| Crystal | Symmetry | Theory | Result |
|---|---|---|---|
| La4AuPTe2 | P2/m | r2SCAN+rVV10 | interband ε2 at 3 eV 5.9; interband ε2 at 5 eV 8.3 |
| LaNi6Ge4 | P-6m2, No. 187 | r2SCAN meta-GGA | interband ε2 at 0.5 eV 78; interband ε2 at 0.75 eV 42; interband ε2 at 1 eV 27; interband ε2 at 1.25 eV 21; interband ε2 at 1.5 eV 21; interband ε2 at 2 eV 18 |
| Hg2Tl6Sb | P-62m | r2SCAN meta-GGA | interband ε2 at 0.5 eV 45; interband ε2 at 0.75 eV 47; interband ε2 at 1 eV 49; interband ε2 at 1.25 eV 44; interband ε2 at 1.5 eV 31; interband ε2 at 2 eV 33 |
| SrPd2Ga3 | P6/mmm | r2SCAN meta-GGA | interband ε2 at 3 eV 8.9; interband ε2 at 5 eV 6.5 |
| HfTiRu | Amm2, No. 38 | r2SCAN meta-GGA | interband ε2 at 0.5 eV 53; interband ε2 at 0.75 eV 41; interband ε2 at 1 eV 29; interband ε2 at 1.25 eV 31; interband ε2 at 1.5 eV 34; interband ε2 at 2 eV 28 |
| Pt3CuAg2 | P-3m1, No. 164 | r2SCAN meta-GGA | interband ε2 at 0.5 eV 40; interband ε2 at 0.75 eV 38; interband ε2 at 1 eV 34; interband ε2 at 1.25 eV 24; interband ε2 at 1.5 eV 19; interband ε2 at 2 eV 15 |
| Dy2OsB6 | Pbam, No. 55 | r2SCAN meta-GGA | interband ε2 at 0.5 eV 15; interband ε2 at 0.75 eV 11; interband ε2 at 1 eV 10; interband ε2 at 1.25 eV 11; interband ε2 at 1.5 eV 13; interband ε2 at 2 eV 14 |
| TiGa6 | P6_3/mmc, No. 194 | r2SCAN meta-GGA | interband ε2 at 3 eV 21; interband ε2 at 5 eV 9.6 |
| Hf5NbRu6 | Immm | r2SCAN meta-GGA | interband ε2 at 0.5 eV 50; interband ε2 at 0.75 eV 36; interband ε2 at 1 eV 28; interband ε2 at 1.25 eV 24; interband ε2 at 1.5 eV 20; interband ε2 at 2 eV 24 |
| copper disulfide | R-3m, No. 166 | r2SCAN meta-GGA | interband ε2 at 0.5 eV 11; interband ε2 at 0.75 eV 9.2; interband ε2 at 1 eV 7.7; interband ε2 at 1.25 eV 11; interband ε2 at 1.5 eV 6.9; interband ε2 at 2 eV 2.3 |
| CaMg5In2 | Immm, No. 71 | r2SCAN meta-GGA | interband ε2 at 3 eV 9.3; interband ε2 at 5 eV 1.8 |
| CaRh2As2 | I4/mmm | r2SCAN meta-GGA | interband ε2 at 0.5 eV 71; interband ε2 at 0.75 eV 42; interband ε2 at 1 eV 28; interband ε2 at 1.25 eV 17; interband ε2 at 1.5 eV 14; interband ε2 at 2 eV 16 |
| Pd8GaSb2 | Immm | r2SCAN meta-GGA | interband ε2 at 0.5 eV 47; interband ε2 at 0.75 eV 51; interband ε2 at 1 eV 43; interband ε2 at 1.25 eV 36; interband ε2 at 1.5 eV 27; interband ε2 at 2 eV 18 |
| ErMnGe | Pnma, No. 62 | r2SCAN meta-GGA | interband ε2 at 0.5 eV 32; interband ε2 at 0.75 eV 26; interband ε2 at 1 eV 23; interband ε2 at 1.25 eV 22; interband ε2 at 1.5 eV 20; interband ε2 at 2 eV 14 |
| SrCa3Au | Pm-3m, No. 221 | r2SCAN meta-GGA | interband ε2 at 3 eV 3.4; interband ε2 at 5 eV 2.1 |
| BeZrTe | Cmmm | r2SCAN+rVV10 | interband ε2 at 3 eV 9.6; interband ε2 at 5 eV 10 |
| Hf2TaAlB8 | P6/mmm, No. 191 | r2SCAN meta-GGA | interband ε2 at 0.5 eV 45; interband ε2 at 0.75 eV 29; interband ε2 at 1 eV 28; interband ε2 at 1.25 eV 28; interband ε2 at 1.5 eV 27; interband ε2 at 2 eV 23 |
| CuAgZn | C2/m, No. 12 | r2SCAN meta-GGA | interband ε2 at 3 eV 8.5; interband ε2 at 5 eV 3.6 |
| Ba2SrCaPt | P4/mmm, No. 123 | r2SCAN meta-GGA | interband ε2 at 0.5 eV 27; interband ε2 at 0.75 eV 29; interband ε2 at 1 eV 28; interband ε2 at 1.25 eV 19; interband ε2 at 1.5 eV 14; interband ε2 at 2 eV 8.3 |
| BaSrRhP | Amm2, No. 38 | r2SCAN+rVV10 | interband ε2 at 0.5 eV 8.2; interband ε2 at 0.75 eV 8.8; interband ε2 at 1 eV 4.9; interband ε2 at 1.25 eV 3.9; interband ε2 at 1.5 eV 11; interband ε2 at 2 eV 22 |
| ThSbTe | P4/nmm, No. 129 | r2SCAN+rVV10 | interband ε2 at 3 eV 14; interband ε2 at 5 eV 10 |
| Ni8Sn2Sb | Immm | r2SCAN meta-GGA | interband ε2 at 0.5 eV 55; interband ε2 at 0.75 eV 39; interband ε2 at 1 eV 39; interband ε2 at 1.25 eV 33; interband ε2 at 1.5 eV 25; interband ε2 at 2 eV 15 |
| Y2Cu5Zn5 | Pmmm, No. 47 | r2SCAN meta-GGA | interband ε2 at 3 eV 7.0; interband ε2 at 5 eV 7.9 |
| BaCaPd | Pmma, No. 51 | r2SCAN+rVV10 | interband ε2 at 3 eV 6.9; interband ε2 at 5 eV 3.0 |